First-principles data

PET-MAD-S 1.6 (machine-learned potential) predicts that orthorhombic Ti3VSi4 (#47) has a volume of 14.0 Å³ per atom.
revTPSS gives PbTiO3 (Pm-3m) (at 5 GPa) a shear modulus (Hill average) of 111.1 GPa, a Young's modulus (Hill average) of 283.8 GPa, an elastic constant C11 of 376.8 GPa, an elastic constant C12 of 130.4 GPa and an elastic constant C44 of 103.7 GPa. When PbTiO3 (P4mm) at ambient pressure is measured, the Young's modulus is 81 GPa (298 K). When PbTiO3 (cubic paraelectric, Pm-3m) at ambient pressure is measured, the C11 is 234 GPa (783 K) and the C44 is 62 GPa (783 K).
revTPSS predicts that ScNbSn4 (I422) has a theoretical band gap of 0.00 eV.
PBE+D3(BJ) predicts that rhombohedral Ca2P (#166) has a volume of 32.8 Å³ per atom.
DFT (r2SCAN) predicts that periclase (MgO) (+3% (111) biaxial strain, out-of-plane dimension fixed) has a mean electronic relative permittivity of 3.051, a long-wavelength refractive index (mean over directions) of 1.747 and a birefringence (extraordinary less ordinary index) of -0.013. Measurements on unstrained MgO (Fm-3m) find an electronic permittivity of 3 (from n squared). Measurements on unstrained MgO (periclase, Fm-3m) find a refractive index of 1.74 (visible light).
r2SCAN+SOC predicts that tetragonal Th2InH4 (#140) has a density of states within about 0.4 eV of the Fermi level of 0.241 states/eV per atom.
DFT (r2SCAN) predicts that trigonal Ga2CS (#156) (+3% (0001) biaxial strain, out-of-plane dimension fixed) has an energy relative to the unstrained cell of 24.59 meV/atom and a mean in-plane stress, positive in tension of 7.604 GPa.
DFT (PBEsol) gives PbSi3CGe3 (Pmm2) (+1% biaxial strain in the (100) plane) a volume of 19.7 Å³ per atom.